Simulation summary

With PBE0-D3(BJ)/SMD//B3LYP-D4, we obtain for aqueous-phase Zr–O bond scission in the ZrO2 cluster model Zr(OH)3-OZr(OH)3 by CH3COOH (extra explicit waters: 3, etchant: 1 M, path: new group binds to the metal first) (remark: this method missed its lab check; the metal has fewer neighbors than in many solids, so may react far more easily than its film; the metal may hold too few waters; ωB97M-V's barriers on metals are below measured ones; forms with a further bridge, which can be much lower, were left out) a Gibbs free energy barrier at 25 °C (largest rise from the reactants or any preceding minimum) of 42.5 kJ/mol and a log₁₀(k_TST/s⁻¹) per bond (25 °C, [etchant] = 1 M) of 5.3.

Calculations on the oxidation of the Si–H bond in the silicon cluster model Si(SiH3)3–H by HO2⁻ in aqueous solution (6 extra explicit H2O, [etchant] = 1 M, multistep oxidation, not the lowest path found) with LC-ωPBE-D3(BJ)/SMD//B3LYP-D4 (remark: this method missed its lab check) yield a Gibbs free energy barrier at 25 °C (largest rise from the reactants or any preceding minimum) of 134.3 kJ/mol.

With ωB97M-V/SMD//B3LYP-D4, we obtain for the oxidation of the Si–H bond in the silicon cluster model SiH(SiH3)2–H by HO2⁻ in aqueous solution (6 more waters included explicitly, 1 mol dm⁻³ etchant, oxidation proceeds stepwise) (remark: this method missed its lab check) a Gibbs free energy barrier at 25 °C (largest rise from the reactants or any preceding minimum) of 87.7 kJ/mol, a log₁₀(k_TST/s⁻¹) per bond (25 °C, [etchant] = 1 M) of -2.6 and a decimal logarithm of the second-order Eyring rate coefficient per bond in dm³ mol⁻¹ s⁻¹ at 25 °C and infinite dilution of -2.6.

Calculations on the aqueous cleavage of the Mo-N bond of MoO2(OH)-NHMoO2OH (a cluster model of the oxidised surface of a nitride of Mo) by HCl (3 further explicit waters, etchant at 1 mol/L, its parts already together, a path on which the metal first binds the new group) with ωB97M-V/C-PCM//B3LYP-D4 (remark: this method missed its lab check; the metal has fewer neighbors than in many solids, so may react far more easily than its film; the metal may hold too few waters; ωB97M-V's barriers on metals are below measured ones; forms with a further bridge, which can be much lower, were left out) yield a Gibbs free energy barrier at 25 °C (largest rise from the reactants or any preceding minimum) of 34.7 kJ/mol and a base-10 logarithm of the per-bond Eyring rate in s⁻¹ at 25 °C and a pre-associated etchant concentration of 1 mol L⁻¹ of 6.7.

With r²SCAN-D4/SMD//B3LYP-D4, we obtain for the aqueous cleavage of the Ge-Si bond of Ge(OH)2-Si on an edge of a ten-atom cage cut from silicon and capped with H, as on a (100) face, with Si elsewhere (a cluster model of SiGe) by water (3 additional explicit water molecules, pure water, associative pathway, not the lowest one found) (remark: this method missed its lab check; ωB97M-V's barriers for Ge and SiGe are far above those from measured etch rates) a Gibbs free energy barrier at 25 °C (largest rise from the reactants or any preceding minimum) of 125.5 kJ/mol.

With ωB97M-V/C-PCM//B3LYP-D4, we obtain for water attack on Si(OH)3-OH with Si–O bond rupture under aqueous conditions (neat H₂O, associative path, 4 added explicit H₂O) (remark: this method missed its lab check) a Gibbs free energy barrier at 25 °C (largest rise from the reactants or any preceding minimum) of 96.7 kJ/mol and a log10(k_Eyring/s⁻¹) per bond at 25 °C in pure water of -4.2.

Calculations on the aqueous cleavage of the Si-N bond of Si(OSiH3)(NH2)2-NHSiH3 (a cluster model of silicon oxynitride) by H3PO4 with H3O⁺ (3 further explicit waters, etchant at 1 mol/L, its parts already together, an alternative to the lowest path found, associative path) with ωB97M-V/SMD//B3LYP-D4 (remark: this method missed its lab check; ωB97M-V's Si-N barriers are far below those from measured etch rates) yield a Gibbs free energy barrier at 25 °C (largest rise from the reactants or any preceding minimum) of 37.4 kJ/mol.

With LC-ωPBE-D3(BJ)/SMD//B3LYP-D4, we obtain for aqueous-phase scission of the molybdenum–oxygen bond in MoO2(OH)-OMoO2OH (a molecular model for MoO3) by the OH⁻ ion (+1 explicit H2O, [etchant] = 1 M, hydrolytic route) (remark: this method missed its lab check; the metal has fewer neighbors than in many solids, so may react far more easily than its film; the metal may hold too few waters; with so few waters the barrier may be far off; ωB97M-V's barriers on metals are below measured ones; forms with a further bridge, which can be much lower, were left out) a Gibbs free energy barrier at 25 °C (largest rise from the reactants or any preceding minimum) of 14.3 kJ/mol and a log₁₀(k_TST/s⁻¹) per bond (25 °C, [etchant] = 1 M) of 10.3.

Calculations on the aqueous oxidation of the Si-H bond of SiF3-H by peracetic acid with HF (3 extra explicit water molecules, etchant 1 M with components pre-complexed, non-lowest alternative, multi-step oxidation) with PBE0-D3(BJ)/SMD//B3LYP-D4 (remark: this method missed its lab check) yield a Gibbs free energy barrier at 25 °C (largest rise from the reactants or any preceding minimum) of 55.8 kJ/mol.

With ωB97M-V/SMD//B3LYP-D4, we obtain for the aqueous oxidation of the Ge-Ge bond of Ge(OGeH3)2(GeH3)-GeH3 (a cluster model of germanium under its native oxide) by peracetic acid (3 more waters included explicitly, 1 mol dm⁻³ etchant, oxidation proceeds stepwise) (remark: this method missed its lab check; probably too high, as this functional overestimates saddles with a long O-O bond; ωB97M-V's barriers for Ge and SiGe are far above those from measured etch rates) a Gibbs free energy barrier at 25 °C (largest rise from the reactants or any preceding minimum) of 97.4 kJ/mol, a log₁₀(k_TST/s⁻¹) per bond (25 °C, [etchant] = 1 M) of -4.3 and a decimal logarithm of the second-order Eyring rate coefficient per bond in dm³ mol⁻¹ s⁻¹ at 25 °C and infinite dilution of -4.3.

With r²SCAN-D4/SMD//B3LYP-D4, we obtain for the wet-etch step in which aqueous OH⁻ and N(CH3)4⁺ together break the Si-N bond of the SiCN model Si(CH3)(NH2)2-NHSiH3 (with 3 extra water molecules treated explicitly, 1 mol L⁻¹ preassembled etchant, via an associative pathway) (remark: this method missed its lab check; ωB97M-V's Si-N barriers are far below those from measured etch rates) a Gibbs free energy barrier at 25 °C (largest rise from the reactants or any preceding minimum) of 69.8 kJ/mol and a base-10 logarithm of the per-bond Eyring rate in s⁻¹ at 25 °C and a pre-associated etchant concentration of 1 mol L⁻¹ of 0.6.

Calculations on Si-H cleavage, SiH(GeH3)2-H cluster for SiGe, OH⁻ with N(CH3)4⁺, aqueous (with 3 extra water molecules treated explicitly, 1 mol L⁻¹ preassembled etchant, via an associative pathway) with PBE0-D3(BJ)/SMD//B3LYP-D4 (remark: this method missed its lab check; rough, as its top isn't a saddle) yield a Gibbs free energy barrier at 25 °C (largest rise from the reactants or any preceding minimum) of 67.1 kJ/mol and a base-10 logarithm of the per-bond Eyring rate in s⁻¹ at 25 °C and a pre-associated etchant concentration of 1 mol L⁻¹ of 1.0.

Calculations on hydrolysis of Si-O in Si(OH)3-OH by water with H2SO4 assisting, in aqueous solution (with 3 extra water molecules treated explicitly, 1 mol L⁻¹ preassembled etchant, via an associative pathway) with PBE0-D3(BJ)/SMD//B3LYP-D4 (remark: this method missed its lab check) yield a Gibbs free energy barrier at 25 °C (largest rise from the reactants or any preceding minimum) of 65.0 kJ/mol and a base-10 logarithm of the per-bond Eyring rate in s⁻¹ at 25 °C and a pre-associated etchant concentration of 1 mol L⁻¹ of 1.4.

Calculations on the aqueous cleavage of the Ge-O bond of Ge(OH)3-OSiH3 (a cluster model of SiGe's oxide) by H3PO4 (no further explicit waters, etchant at 1 mol/L, associative path) with ωB97M-V/C-PCM//B3LYP-D4 (remark: this method missed its lab check) yield a Gibbs free energy barrier at 25 °C (largest rise from the reactants or any preceding minimum) of 36.7 kJ/mol and a log₁₀(k_TST/s⁻¹) per bond (25 °C, [etchant] = 1 M) of 6.4.

Calculations on the Si–Si bond-breaking reaction between water and Si(OH)3-Si(GeH3)3 (a cluster representing SiGe) under aqueous conditions (3 additional explicit water molecules, pure water, associative pathway, not the lowest one found) with ωB97M-V/SMD//B3LYP-D4 (remark: this method missed its lab check) yield a Gibbs free energy barrier at 25 °C (largest rise from the reactants or any preceding minimum) of 86.3 kJ/mol.

Calculations on the aqueous cleavage of the Si-H bond of SiF3-H by HF2⁻ with NH4⁺ (with 3 extra water molecules treated explicitly, 1 mol L⁻¹ preassembled etchant, via an associative pathway) with ωB97M-V/SMD//B3LYP-D4 (remark: this method missed its lab check; rough, as its top isn't a saddle) yield a Gibbs free energy barrier at 25 °C (largest rise from the reactants or any preceding minimum) of 31.7 kJ/mol and a base-10 logarithm of the per-bond Eyring rate in s⁻¹ at 25 °C and a pre-associated etchant concentration of 1 mol L⁻¹ of 7.2.

With ωB97M-V/C-PCM//B3LYP-D4, we obtain for the aqueous cleavage of the Si-O bond of Si(CH2CH2CF3)(CH3)2-OSiH3 (a cluster model of a silylated oxide or low-k film) by HF with H3O⁺ (3 further explicit waters, etchant at 1 mol/L, its parts already together, direct path with no adduct) (remark: this method missed its lab check) a Gibbs free energy barrier at 25 °C (largest rise from the reactants or any preceding minimum) of 85.7 kJ/mol and a base-10 logarithm of the per-bond Eyring rate in s⁻¹ at 25 °C and a pre-associated etchant concentration of 1 mol L⁻¹ of -2.2.

Calculations on the aqueous cleavage of the Si-H bond of Si-H on the dimer of a nine-atom cage cut from Si(100) and capped with H (a cluster model of silicon) by HF2⁻ with NH4⁺ (with 3 extra water molecules treated explicitly, 1 mol L⁻¹ preassembled etchant, via an associative pathway) with r²SCAN-D4/SMD//B3LYP-D4 (remark: this method missed its lab check) yield a Gibbs free energy barrier at 25 °C (largest rise from the reactants or any preceding minimum) of 104.9 kJ/mol and a base-10 logarithm of the per-bond Eyring rate in s⁻¹ at 25 °C and a pre-associated etchant concentration of 1 mol L⁻¹ of -5.6.

With r²SCAN-D4/SMD//B3LYP-D4, we obtain for the aqueous cleavage of the Zr-O bond of ZrF3-OSi(OH)3 (a cluster model of a silicate of Zr) by F⁻ (3 further explicit waters, etchant at 1 mol/L, a path on which the metal first binds the new group) (remark: this method missed its lab check; rough, as its top isn't a saddle; the metal has fewer neighbors than in many solids, so may react far more easily than its film; the metal may hold too few waters; ωB97M-V's barriers on metals are below measured ones; forms with a further bridge, which can be much lower, were left out) a Gibbs free energy barrier at 25 °C (largest rise from the reactants or any preceding minimum) of 46.8 kJ/mol and a log₁₀(k_TST/s⁻¹) per bond (25 °C, [etchant] = 1 M) of 4.6.

With PBE0-D3(BJ)/SMD//B3LYP-D4, we obtain for the cleavage of the Ge-H bond of Ge(GeH3)3-H (a cluster model of germanium) by HF2⁻ with NH4⁺ in aqueous solution (3 additional explicit water molecules, 1 M preassociated etchant, direct pathway without adduct formation) (remark: this method missed its lab check; ωB97M-V's barriers for Ge and SiGe are far above those from measured etch rates) a Gibbs free energy barrier at 25 °C (largest rise from the reactants or any preceding minimum) of 132.7 kJ/mol and a base-10 logarithm of the per-bond Eyring rate in s⁻¹ at 25 °C and a pre-associated etchant concentration of 1 mol L⁻¹ of -10.5.

Calculations on the aqueous cleavage of the Si-Si bond of Si(SiH3)F2-SiH3 (a cluster model of silicon) by F⁻ (2 further explicit waters, etchant at 1 mol/L, associative path) with r²SCAN-D4/SMD//B3LYP-D4 (remark: this method missed its lab check) yield a Gibbs free energy barrier at 25 °C (largest rise from the reactants or any preceding minimum) of 59.0 kJ/mol and a log₁₀(k_TST/s⁻¹) per bond (25 °C, [etchant] = 1 M) of 2.5.

With ωB97M-V/C-PCM//B3LYP-D4, we obtain for the Si–H oxidation reaction between SiH(OH)2-H and CH3C(O)OOH in water (3 extra explicit H2O, [etchant] = 1 M, multistep oxidation, not the lowest path found) (remark: this method missed its lab check) a Gibbs free energy barrier at 25 °C (largest rise from the reactants or any preceding minimum) of 113.2 kJ/mol.

Calculations on the aqueous cleavage of the Ga-O bond of GaF2(H2O)-OGa(OH)2(H2O) (a cluster model of Ga2O3) by F⁻ (3 further explicit waters, etchant at 1 mol/L, a path on which the metal first binds the new group) with ωB97M-V/C-PCM//B3LYP-D4 (remark: this method missed its lab check; the metal has fewer neighbors than in many solids, so may react far more easily than its film; the metal may hold too few waters; ωB97M-V's barriers on metals are below measured ones; forms with a further bridge, which can be much lower, were left out) yield a Gibbs free energy barrier at 25 °C (largest rise from the reactants or any preceding minimum) of 42.5 kJ/mol and a log₁₀(k_TST/s⁻¹) per bond (25 °C, [etchant] = 1 M) of 5.4.

With ωB97M-V/C-PCM//B3LYP-D4, we obtain for the aqueous cleavage of the Ti-O bond of Ti(OH)3-OSi(OH)3 (a cluster model of a silicate of Ti) by H3PO4 (3 further explicit waters, etchant at 1 mol/L, an alternative to the lowest path found, a path on which the metal first binds the new group) (remark: this method missed its lab check; the metal has fewer neighbors than in many solids, so may react far more easily than its film; the metal may hold too few waters; ωB97M-V's barriers on metals are below measured ones; forms with a further bridge, which can be much lower, were left out) a Gibbs free energy barrier at 25 °C (largest rise from the reactants or any preceding minimum) of 53.5 kJ/mol.